Formula & System & Method & Remark & Result \\
\hline
low-density non-crystalline InGaZnO4 (mass density 5.53 g/cm³) & In atom (bonded to 5 O; 3.82 Å from the defect) at an O vacancy (charge +2; the missing O was bonded to 2 In and 2 Ga; nearest metals In at 2.3 Å, Ga at 2.5 Å, In at 2.6 Å, Ga at 3.0 Å and Ga at 3.3 Å) & LAK on r2SCAN geometries & such values missed their lab check, which had only other elements; a learned potential made the glass & quadrupole coupling C_Q of ¹¹⁵In -242 MHz \\
amorphous mixed oxide of indium, gallium and zinc in the atomic proportions 5:1:3 & In atom (bonded to 6 O at 2.07 to 2.50 Å), quenched, defect-free, sample ID 4 & LAK on r2SCAN geometries & such values missed their lab check, which had only other elements; a learned potential made the glass & quadrupole coupling C_Q of ¹¹⁵In -264 MHz \\
amorphous In-Ga-Zn oxide (In:Ga:Zn = 3:1:2) & In atom (bonded to 6 O at 2.11 to 2.32 Å), defect-free, quenched sample 5 & LAK on r2SCAN geometries & such values missed their lab check, which had only other elements; a learned potential made the glass & quadrupole coupling C_Q of ¹¹⁵In 123 MHz \\
amorphous indium gallium oxide with an atomic In:Ga ratio of 3:1 & In atom (bonded to 5 O; 2.70 Å from the defect) at interstitial H (charge -1; as a hydroxyl; nearest metals In at 2.7 Å, In at 2.7 Å, In at 2.7 Å, In at 2.8 Å and In at 2.9 Å) & HSE06 on r2SCAN geometries & such values missed their lab check, which had only other elements; a learned potential made the glass; it may ionize in a larger cell; metals trap two of the electrons, and in HSE06 such forms are almost never as stable as charge +1 & quadrupole coupling C_Q of ¹¹⁵In -348 MHz \\
amorphous indium gallium oxide with an atomic In:Ga ratio of 1:1 & In atom (bonded to 5 O at 2.05 to 2.25 Å), quenched, defect-free, sample ID 1 & LAK on r2SCAN geometries & such values missed their lab check, which had only other elements; a learned potential made the glass & quadrupole coupling C_Q of ¹¹⁵In 338 MHz \\
amorphous mixed oxide of indium, gallium and zinc in the atomic proportions 2:1:1 & In atom (bonded to 5 O; to 4 O without the defect; 2.93 Å from the defect) at interstitial H (charge +1; as a hydroxyl; nearest metals Zn at 2.3 Å, In at 2.6 Å, In at 2.7 Å, In at 2.9 Å and In at 2.9 Å) & LAK on r2SCAN geometries & such values missed their lab check, which had only other elements; a learned potential made the glass; the sign means little, as η is near 1 & quadrupole coupling C_Q of ¹¹⁵In -323 MHz \\
amorphous mixed oxide of indium, gallium and zinc in the atomic proportions 2:2:1 & In atom (bonded to 6 O; to 5 O without the defect; 3.78 Å from the defect) at interstitial H (charge +1; as a hydroxyl; nearest metals Ga at 2.4 Å, In at 2.6 Å, In at 2.7 Å, In at 3.0 Å and Ga at 3.3 Å) & r²SCAN & such values missed their lab check, which had only other elements; a learned potential made the glass; includes a lasting rearrangement of the glass & quadrupole coupling C_Q of ¹¹⁵In -246 MHz; field-gradient asymmetry η 0.10 \\
amorphous mixed oxide of indium, gallium and zinc in the atomic proportions 4:2:3 & In atom (bonded to 5 O and 1 H; to 6 O without the defect; 2.05 Å from the defect) at an O vacancy holding one H (charge +1; as H on metal; the missing O was bonded to 3 In; nearest metals In at 2.0 Å, In at 2.2 Å, In at 2.2 Å, Ga at 3.0 Å and Zn at 3.1 Å) & r²SCAN & such values missed their lab check, which had only other elements; a learned potential made the glass & quadrupole coupling C_Q of ¹¹⁵In -288 MHz; field-gradient asymmetry η 0.34 \\
amorphous mixed oxide of indium, gallium and zinc in the atomic proportions 10:1:1 & In atom (bonded to 5 O; to 6 O without the defect; 2.62 Å from the defect) at an O vacancy holding two H (charge +2; as one H on metal and a hydroxyl; the missing O was bonded to 3 In and 1 Zn; nearest metals In at 1.9 Å, In at 2.3 Å, Zn at 2.6 Å, In at 2.8 Å and In at 3.4 Å) & LAK on r2SCAN geometries & such values missed their lab check, which had only other elements; a learned potential made the glass & quadrupole coupling C_Q of ¹¹⁵In 308 MHz \\
amorphous indium zinc oxide with an atomic In:Zn ratio of 1:3 & In atom (bonded to 6 O at 2.12 to 2.35 Å), quenched, defect-free, sample ID 4 & HSE06 on r2SCAN geometries & such values missed their lab check, which had only other elements; a learned potential made the glass; the sign means little, as η is near 1 & quadrupole coupling C_Q of ¹¹⁵In 142 MHz \\
amorphous indium gallium oxide with an atomic In:Ga ratio of 2:1 & In atom (bonded to 7 O at 2.07 to 2.46 Å), quenched, defect-free, sample ID 2 & HSE06 on r2SCAN geometries & such values missed their lab check, which had only other elements; a learned potential made the glass & quadrupole coupling C_Q of ¹¹⁵In -303 MHz \\
amorphous indium zinc oxide with an atomic In:Zn ratio of 5:1 & In atom (bonded to 5 O; 3.60 Å from the defect) at an O vacancy holding two H (charge +2; as one H on metal and a hydroxyl; the missing O was bonded to 4 In and 1 Zn; nearest metals Zn at 2.0 Å, In at 2.3 Å, In at 2.6 Å, In at 2.7 Å and In at 2.8 Å) & r²SCAN & such values missed their lab check, which had only other elements; a learned potential made the glass & quadrupole coupling C_Q of ¹¹⁵In -256 MHz; field-gradient asymmetry η 0.22 \\
amorphous In-Ga-Zn oxide (In:Ga:Zn = 4:1:1) & In atom (bonded to 6 O at 2.08 to 2.33 Å), defect-free, quenched sample 1 & HSE06 on r2SCAN geometries & such values missed their lab check, which had only other elements; a learned potential made the glass & quadrupole coupling C_Q of ¹¹⁵In -194 MHz \\
amorphous mixed oxide of indium, gallium and zinc in the atomic proportions 1:1:2 & In atom (bonded to 6 O; 3.61 Å from the defect) at an O vacancy (charge 0; the missing O was bonded to 1 In, 1 Ga and 2 Zn; nearest metals Zn at 1.6 Å, In at 1.9 Å, Zn at 2.3 Å, Ga at 2.5 Å and Zn at 3.2 Å) & LAK on r2SCAN geometries & such values missed their lab check, which had only other elements; a learned potential made the glass; it may ionize in a larger cell; includes a lasting rearrangement of the glass & quadrupole coupling C_Q of ¹¹⁵In 167 MHz \\
amorphous mixed oxide of indium, gallium and zinc in the atomic proportions 2:1:2 & In atom (bonded to 5 O; 3.41 Å from the defect) at interstitial H (charge +1; as a hydroxyl; nearest metals In at 2.5 Å, Zn at 2.7 Å, In at 2.8 Å, Ga at 2.9 Å and In at 3.1 Å) & HSE06 on r2SCAN geometries & such values missed their lab check, which had only other elements; a learned potential made the glass & quadrupole coupling C_Q of ¹¹⁵In 194 MHz \\
amorphous In2O3 & In atom (bonded to 5 O at 2.02 to 2.19 Å), defect-free, quenched sample 4 & HSE06 on r2SCAN geometries & such values missed their lab check, which had only other elements; a learned potential made the glass; the sign means little, as η is near 1 & quadrupole coupling C_Q of ¹¹⁵In -201 MHz \\
amorphous In-Ga-Zn oxide (In:Ga:Zn = 2:1:3) & In atom (bonded to 6 O; 3.57 Å from the defect) at an O vacancy (charge +2; the missing O was bonded to 2 In and 1 Zn; nearest metals Zn at 2.1 Å, In at 2.2 Å, In at 2.3 Å, In at 3.3 Å and Zn at 3.5 Å) & LAK on r2SCAN geometries & such values missed their lab check, which had only other elements; a learned potential made the glass & quadrupole coupling C_Q of ¹¹⁵In 132 MHz \\
amorphous mixed oxide of indium, gallium and zinc in the atomic proportions 3:2:1 & In atom (bonded to 5 O; to 6 O without the defect; 2.25 Å from the defect) at an O vacancy (charge 0; the missing O was bonded to 2 In and 1 Ga; nearest metals In at 1.8 Å, In at 2.3 Å, Ga at 2.6 Å, Ga at 3.0 Å and Ga at 3.3 Å) & HSE06 on r2SCAN geometries & such values missed their lab check, which had only other elements; a learned potential made the glass; it may ionize in a larger cell & quadrupole coupling C_Q of ¹¹⁵In -204 MHz \\
amorphous mixed oxide of indium, gallium and zinc in the atomic proportions 1:2:1 & In atom (bonded to 5 O; 3.77 Å from the defect) at interstitial H (charge +1; as a hydroxyl; nearest metals Ga at 2.4 Å, Zn at 2.7 Å, In at 2.7 Å, Ga at 2.8 Å and In at 3.0 Å) & HSE06 on r2SCAN geometries & such values missed their lab check, which had only other elements; a learned potential made the glass; the sign means little, as η is near 1 & quadrupole coupling C_Q of ¹¹⁵In -189 MHz \\
amorphous mixed oxide of indium, gallium and zinc in the atomic proportions 5:1:6 & In atom (bonded to 5 O at 2.05 to 2.28 Å), quenched, defect-free, sample ID 3 & LAK on r2SCAN geometries & such values missed their lab check, which had only other elements; a learned potential made the glass & quadrupole coupling C_Q of ¹¹⁵In 127 MHz \\
amorphous mixed oxide of indium, gallium and zinc in the atomic proportions 1:1:4 & In atom (bonded to 6 O at 2.06 to 2.55 Å), quenched, defect-free, sample ID 3 & r2SCAN with semicore states & such values missed their lab check, which had only other elements; a learned potential made the glass; the sign means little, as η is near 1 & quadrupole coupling C_Q of ¹¹⁵In 248 MHz \\
amorphous mixed oxide of indium, gallium and zinc in the atomic proportions 1:3:2 & In atom (bonded to 6 O; 3.54 Å from the defect) at an O vacancy holding one H (charge +1; as H on metal; the missing O was bonded to 1 In and 2 Ga; nearest metals Ga at 1.9 Å, Ga at 1.9 Å, In at 2.7 Å, Zn at 3.4 Å and In at 3.5 Å) & r²SCAN & such values missed their lab check, which had only other elements; a learned potential made the glass & quadrupole coupling C_Q of ¹¹⁵In 94 MHz; field-gradient asymmetry η 0.22 \\